Simulation summary

r²SCAN predicts that Ba₂YbSbO₆ [No. 225] has a 5s-projected electron count per Sb site in the occupied bands of 0.7, a Sb 5s-band center vs. VBM (occupied states) of -7.82 eV, a 5p-projected electron count per Sb site in the occupied bands of 1.1, a Sb 5p-band center vs. VBM (occupied states) of -4.60 eV, a 2p-projected electron count per O site in the occupied bands of 5.1 and an O 2p-band center vs. VBM (occupied states) of -2.19 eV.
r²SCAN predicts that NbRh₄Ga₃ [No. 51] has a Vzz(Nb) of 0.59 ×10²¹ V/m², a Nb quadrupolar asymmetry parameter ηQ of 0.45, a Nb quadrupolar coupling magnitude of 4.56 MHz and a highest zero-field quadrupole resonance frequency of the Nb nuclei of 0.747 MHz.
r²SCAN predicts that VRu2Rh [P4/mmm] has a second-order elastic constant C11 of 422 GPa, a second-order elastic constant C12 of 233 GPa, a second-order elastic constant C13 of 232 GPa, a second-order elastic constant C33 of 414 GPa, a second-order elastic constant C44 of 221 GPa and a second-order elastic constant C66 of 199 GPa.
HSE06 gives Ba₂Nb₂TeO₁₀ [No. 61] a calculated band gap Eg of 4.96 eV.
r²SCAN predicts that Na₄Cr₃UO₁₄ [No. 2] has an energy separation between the two highest valence bands of 0.00 eV.
r2SCAN+rVV10 predicts that Cs₄TlBr₆ [No. 148] has a mean Cs Bader volume of 39.3 Å³, a mean Tl Bader volume of 25.0 Å³ and a mean Br Bader volume of 42.5 Å³.
r2SCAN+rVV10 predicts that C₂H₄AgN₅O₅ [No. 9] has a band gap pressure coefficient of -62.7 meV/GPa, a calculated band-gap deformation potential dE_g/d ln V of 1.57 eV and a K of 25.0 GPa.
r2SCAN+rVV10 gives La2MgAs2 [P4/mbm] an unscreened plasma energy of the conduction electrons of 1.61 eV, a ħω of the lowest plasmon of 13.28 eV, a solar absorptance at zero transmittance of 58 %, a visible transmittance T_vis at a film thickness of 10 nm of 31 %, a width of the hyperbolic frequency range of 0.00 eV and an avg. Im ε_inter for λ from 800 to 2500 nm of 8.3.